DFT results

1. TlIrBr6 (C2/m): r²SCAN+rVV10 shifted to the HSE06 gap theoretical onset above band gap 0.20 eV, onset of direct absorption at 10 per μm 1.87 eV, direct absorption at 589 nm 10 per μm, efficiency of an ideal solar cell 0.5 μm thick by direct absorption 24.4 %
2. cubic NbFe4Au (#216): r2SCAN meta-GGA log moment slope with log volume 1.09, hydrostatic bulk modulus 158 GPa
3. monoclinic Hf3Ti4Sn2 (#12): r2SCAN meta-GGA bulk modulus 112 GPa
4. LiRhF6 (R-3): r2SCAN meta-GGA field gradient Vzz (F) 18.3 ×10²¹ V/m², field gradient's asymmetry (F) 0.46
5. FeB-type MnB (#62): r2SCAN meta-GGA unscreened plasma energy of free electrons 2.79 eV, sunlight absorbed by an opaque piece 42 %, daylight through a 10 nm film 19 %, width of hyperbolic range 0.00 eV, mean interband ε2 from 800 to 2500 nm 39
6. orthorhombic Sr4(CN2)N2 (#62): HSE06 hybrid DFT theoretical band gap 2.14 eV
7. trigonal Pt3Cu2Zn (#164): r2SCAN meta-GGA mean interband ε2 from 800 to 2500 nm 30
8. tetragonal SrVRuAs2 (#119): r2SCAN meta-GGA volume 20.3 Å³/atom
9. Ba2Br3Cl (Pn-3m): r²SCAN+rVV10 energy above hull 52 meV/atom, cohesive energy 4.34 eV/atom, density 4.19 g/cm³
10. tetragonal Sr2AgAu3Sb4 (#115): r²SCAN+rVV10 states at the Fermi level 0.29 per eV per atom
11. tetragonal CuAu4Si (#123): r2SCAN meta-GGA states at Fermi level with spin-orbit coupling 0.40 per eV per atom
12. tetragonal ordered EuCd0.5Zn0.5 (#123): r2SCAN meta-GGA plasma frequency 3.22 eV, rms Fermi velocity 4.07 ×10⁵ m/s, resistivity times mean free path 20.5 ×10⁻¹⁶ Ω m², lowest plasma frequency 3.19 eV, highest plasma frequency 3.27 eV, resistivity times mean free path along best axis 17.4 ×10⁻¹⁶ Ω m²
13. tetragonal Pr2PdGa12 (#125): r2SCAN meta-GGA volume 19.2 Å³/atom
14. orthorhombic RbVO2(HPO4) (#61): r2SCAN meta-GGA field gradient Vzz (P) -3.40 ×10²¹ V/m², field gradient's asymmetry (P) 0.17
15. VTe2 (C2/m): r²SCAN+rVV10 mean Bader charge (V) 1.12 e, mean Bader charge (Te) -0.56 e
16. hexagonal Ag3Ga3Sn (#194): r2SCAN meta-GGA permittivity at 633 nm (ε1) -27, permittivity at 633 nm (ε2) 21
17. rhombohedral Ba2RhCu2 (#166): r²SCAN+rVV10 mean Bader basin volume (Ba) 43.0 Å³, mean Bader basin volume (Rh) 24.5 Å³, mean Bader basin volume (Cu) 16.4 Å³
18. CsSr2PuO5 (Immm): r2SCAN meta-GGA hole mass (along a) 1.6 m_e, hole mass (along c) 8.2 m_e, hole mass (along b) 26 m_e
19. orthorhombic CoWTeO6 (#18): r²SCAN+U+rVV10 theoretical band gap 3.31 eV
20. tetragonal ScCoGa5 (#123): r2SCAN meta-GGA theoretical band gap 0.00 eV
21. orthorhombic ScAuZn3 (#44): r2SCAN meta-GGA colour CIELAB (L*) 79, colour CIELAB (a*) 3, colour CIELAB (b*) -3, colour CIELAB (C*) 4
22. tetragonal HfMnRhPt (#119): r2SCAN meta-GGA energy of formation -0.86 eV/atom
23. tetragonal FeRh3Zn2 (#123): r2SCAN meta-GGA interband ε2 (3 eV) 15, interband ε2 (5 eV) 5.3
24. double perovskite Ca2CrReO6: r²SCAN+U elastic constant (C11) 282 GPa, elastic constant (C12) 163 GPa, elastic constant (C13) 110 GPa, elastic constant (C22) 290 GPa, elastic constant (C23) 109 GPa, elastic constant (C33) 360 GPa